Computed values

DFT-r2SCAN gives Ge:Bi (Fd-3m, [Bi] = 8.1×10²⁰ cm⁻³, 1.85% of Ge sites) (periodic array of neutral dopants, at the undoped r2SCAN lattice, no spin-orbit coupling, conduction band edge taken at L) (remark: not checked against measurements) a free-electron count per dopant of 1.

LAK on r²SCAN geometries predicts that heavily doped SiGe (F-43m) with 3.7% substitution of Ge by Sb ([Sb] = 8.7×10²⁰ cm⁻³) (ordered alloy, periodic array of neutral dopants, at the undoped r2SCAN lattice, no spin-orbit coupling) (remark: not checked against measurements) has a free-electron count per dopant of 1.

HSE06 on r²SCAN geometries gives As-substituted 4H-SiC (P63mc, 6.25% of Si atoms replaced, dopant density 3.0×10²¹ cm⁻³) (periodic array of neutral dopants, site beside 4 C (quasi-cubic), at the undoped r2SCAN lattice, site symmetry 3m, no spin-orbit coupling) (remark: not checked against measurements; another form is close in energy, and other methods may prefer it) a free-electron count per dopant of 1.

LAK on r²SCAN geometries predicts that the monoclinic β polymorph of Ga₂O₃ (C2/m) with Ga-site Sn doping (site fraction 8.33%, dopant density 3.2×10²¹/cm³) (periodic array of neutral dopants, site beside 6 O, at the undoped r2SCAN lattice, site symmetry m, no spin-orbit coupling) (remark: not checked against measurements) has a free-electron count per dopant of 1.

TASK on r²SCAN geometries predicts that GaN (P63mc) with Si on 2.08% of the Ga sites (9.2×10²⁰ cm⁻³) (periodic array of neutral dopants, at the undoped r2SCAN lattice, no spin-orbit coupling) (remark: not checked against measurements) has a free-electron count per dopant of 1.

TASK on r²SCAN geometries predicts that GaN (P63mc) with Si on 6.25% of the Ga sites (2.7×10²¹ cm⁻³) (periodic array of neutral dopants, at the undoped r2SCAN lattice, no spin-orbit coupling) (remark: not checked against measurements) has a free-electron count per dopant of 1.

HSE06 on r²SCAN geometries gives SiGe (F-43m) with Sb on 6.25% of the Si sites (1.5×10²¹ cm⁻³) (ordered alloy, periodic array of neutral dopants, at the undoped r2SCAN lattice, no spin-orbit coupling) (remark: not checked against measurements) a free-electron count per dopant of 1 and a computed undoped host band gap of 1.091 eV.

HSE06 on r²SCAN geometries predicts that InGaZnO4 (R3m) with W on 25% of the Zn sites (3.1×10²¹ cm⁻³) (crystal with Ga and Zn in separate layers, periodic array of neutral dopants, at the undoped r2SCAN lattice, site symmetry m, no spin-orbit coupling) (remark: not checked against measurements; another form is close in energy, and other methods may prefer it; one dopant per cell can't show mixed charge states) has a free-electron count per dopant of 1.

LAK on r²SCAN geometries predicts that SiC (polytype 4H, P63mc) with 3.8×10²⁰ cm⁻³ of Sb impurities at 0.781% occupancy of the Si sublattice (periodic array of neutral dopants, site beside 4 C (hexagonal), at the undoped r2SCAN lattice, site symmetry 3m, no spin-orbit coupling) (remark: not checked against measurements; another form is close in energy, and other methods may prefer it) has a free-electron count per dopant of 1.

HSE06 on r²SCAN geometries predicts that rhombohedral InGaZnO₄ (R3m) with Hf substituting for 25% of the Ga (3.1×10²¹ dopants per cm³) (crystal with Ga and Zn in separate layers, periodic array of neutral dopants, at the undoped r2SCAN lattice, no spin-orbit coupling) (remark: not checked against measurements) has a free-electron count per dopant of 1 and a computed undoped host band gap of 2.996 eV.

DFT-r2SCAN gives 3C-SiC (F-43m) with Sb on 3.7% of the Si sites (1.8×10²¹ cm⁻³) (periodic array of neutral dopants, at the undoped r2SCAN lattice, no spin-orbit coupling) (remark: not checked against measurements) a free-electron count per dopant of 1.

DFT-r2SCAN gives InGaZnO₄ (R3m) with [Al_Zn] = 7.7×10²⁰ cm⁻³ (6.25% of all Zn sites) (crystal with Ga and Zn in separate layers, periodic array of neutral dopants, at the undoped r2SCAN lattice, no spin-orbit coupling) (remark: not checked against measurements) a free-electron count per dopant of 1.

HSE06 on r²SCAN geometries predicts that InGaZnO4 (R3m) with Hf on 11.1% of the Zn sites (1.4×10²¹ cm⁻³) (crystal with Ga and Zn in separate layers, periodic array of neutral dopants, at the undoped r2SCAN lattice, no spin-orbit coupling) (remark: not checked against measurements) has a free-electron count per dopant of 2 and a computed undoped host band gap of 2.995 eV.

TASK on r²SCAN geometries gives As-substituted Si₃Ge (P-4m2, 1.56% of Ge atoms replaced, dopant density 1.9×10²⁰ cm⁻³) (ordered alloy, periodic array of neutral dopants, at the undoped r2SCAN lattice, no spin-orbit coupling) (remark: not checked against measurements) a free-electron count per dopant of 1.

DFT-r2SCAN gives SnO₂:Sb (P42/mnm, 2.08% of Sn sites, [Sb] = 5.7×10²⁰ cm⁻³) (periodic array of neutral dopants, at the undoped r2SCAN lattice, no spin-orbit coupling) (remark: not checked against measurements) a free-electron count per dopant of 1.

TASK on r²SCAN geometries predicts that SnO2 (P42/mnm) with F on 2.08% of the O sites (1.1×10²¹ cm⁻³) (periodic array of neutral dopants, at the undoped r2SCAN lattice, no spin-orbit coupling) (remark: not checked against measurements) has a free-electron count per dopant of 1.

HSE06 on r²SCAN geometries gives As-doped 3C-SiC (F-43m, 7.6×10²⁰ cm⁻³, 1.56% of Si sites substituted) (periodic array of neutral dopants, at the undoped r2SCAN lattice, no spin-orbit coupling) (remark: not checked against measurements) a free-electron count per dopant of 1 and a computed undoped host band gap of 2.223 eV.

HSE06 on r²SCAN geometries predicts that the monoclinic β polymorph of Ga₂O₃ (C2/m) with O-site F doping (site fraction 5.56%, dopant density 3.2×10²¹/cm³) (periodic array of neutral dopants, site beside 3 Ga (1 of them tetrahedral), at the undoped r2SCAN lattice, site symmetry m, no spin-orbit coupling) (remark: not checked against measurements; another form is close in energy, and other methods may prefer it) has a free-electron count per dopant of 1.

LAK on r²SCAN geometries predicts that heavily doped SiGe (F-43m) with 3.12% substitution of Ge by Sb ([Sb] = 7.3×10²⁰ cm⁻³) (ordered alloy, periodic array of neutral dopants, at the undoped r2SCAN lattice, no spin-orbit coupling) (remark: not checked against measurements) has a free-electron count per dopant of 1.

DFT-r2SCAN predicts that InGaZnO₄ (R3m) with [Al_Zn] = 4.9×10²⁰ cm⁻³ (4% of all Zn sites) (crystal with Ga and Zn in separate layers, periodic array of neutral dopants, at the undoped r2SCAN lattice, no spin-orbit coupling) (remark: not checked against measurements) has a free-electron count per dopant of 1.

DFT-r2SCAN gives P42/mnm SnO₂ with [Br_O] = 1.7×10²¹ cm⁻³ (3.12% of O sites) (periodic array of neutral dopants, at the undoped r2SCAN lattice, site symmetry m, no spin-orbit coupling) (remark: not checked against measurements; another form is close in energy, and other methods may prefer it) a free-electron count per dopant of 1.

LAK on r²SCAN geometries gives Si3Ge (P-4m2) with Te on 4.17% of the Si sites (1.5×10²¹ cm⁻³) (ordered alloy, periodic array of neutral dopants, site beside 2 Si and 2 Ge, at the undoped r2SCAN lattice, site symmetry mm2, no spin-orbit coupling) (remark: not checked against measurements; another form is close in energy, and other methods may prefer it) a free-electron count per dopant of 2.

LAK on r²SCAN geometries predicts that heavily doped InAs (F-43m) with 3.12% substitution of In by Ge ([Ge] = 5.6×10²⁰ cm⁻³) (periodic array of neutral dopants, at the undoped r2SCAN+rVV10 lattice, no spin-orbit coupling) (remark: not checked against measurements) has a free-electron count per dopant of 1.

HSE06 on r²SCAN geometries predicts that heavily doped GaAs (F-43m) with 3.7% substitution of Ga by Ge ([Ge] = 8.1×10²⁰ cm⁻³) (periodic array of neutral dopants, at the undoped r2SCAN lattice, no spin-orbit coupling) (remark: not checked against measurements; one dopant per cell can't show mixed charge states) has a free-electron count per dopant of 1.

HSE06 on r²SCAN geometries gives ZnO:Al (P63mc, [Al] = 1.2×10²¹ cm⁻³, 2.78% of Zn sites) (periodic array of neutral dopants, at the undoped r2SCAN lattice, no spin-orbit coupling) (remark: not checked against measurements) a free-electron count per dopant of 1 and a computed undoped host band gap of 2.514 eV.

TASK on r²SCAN geometries predicts that InGaZnO4 (R3m) with Hf on 6.25% of the In sites (7.7×10²⁰ cm⁻³) (crystal with Ga and Zn in separate layers, periodic array of neutral dopants, at the undoped r2SCAN lattice, site symmetry 3m, no spin-orbit coupling) (remark: not checked against measurements; another form is close in energy, and other methods may prefer it) has a free-electron count per dopant of 1.

HSE06 on r²SCAN geometries gives 4H-SiC (P63mc) with Sb on 2.78% of the C sites (1.3×10²¹ cm⁻³) (periodic array of neutral dopants, site beside 4 Si (hexagonal), at the undoped r2SCAN lattice, site symmetry 3m, no spin-orbit coupling) (remark: not checked against measurements; another form is close in energy, and other methods may prefer it) a free-electron count per dopant of 1.

LAK on r²SCAN geometries predicts that ZnO:H (P63mc, [H] = 1.2×10²¹ cm⁻³, 2.78% of O sites) (periodic array of neutral dopants, at the undoped r2SCAN lattice, site symmetry 3m, no spin-orbit coupling) (remark: not checked against measurements; another form is close in energy, and other methods may prefer it) has a free-electron count per dopant of 1.

HSE06 on r²SCAN geometries gives rhombohedral InGaZnO₄ (R3m) with Ta substituting for 25% of the Ga (3.1×10²¹ dopants per cm³) (crystal with Ga and Zn in separate layers, periodic array of neutral dopants, at the undoped r2SCAN lattice, no spin-orbit coupling) (remark: not checked against measurements; one dopant per cell can't show mixed charge states; dopant states pin the Fermi level, so the carrier count is an estimate) a free-electron count per dopant of 1.46.

LAK on r²SCAN geometries predicts that GaN:Si (P63mc, [Si] = 1.2×10²¹ cm⁻³, 2.78% of Ga sites) (periodic array of neutral dopants, at the undoped r2SCAN lattice, no spin-orbit coupling) (remark: not checked against measurements) has a free-electron count per dopant of 1.

DFT-r2SCAN predicts that rhombohedral InGaZnO₄ (R3m) with Sn substituting for 25% of the In (3.1×10²¹ dopants per cm³) (crystal with Ga and Zn in separate layers, periodic array of neutral dopants, at the undoped r2SCAN lattice, no spin-orbit coupling) (remark: not checked against measurements) has a free-electron count per dopant of 1.

DFT-r2SCAN gives Si3Ge (P-4m2) with P on 6.25% of the Ge sites (7.5×10²⁰ cm⁻³) (ordered alloy, periodic array of neutral dopants, at the undoped r2SCAN lattice, no spin-orbit coupling) (remark: not checked against measurements) a free-electron count per dopant of 1.